Computed values

Within LDA, monoclinic H6 Hf2 Te3 Ti1 (Cm) (remark: doubtful: it includes the strain energy of another functional's geometry) is found to have an E_mix (ref. HfTeH2 and TiTeH2, both R3m) of 12.43 meV atom⁻¹.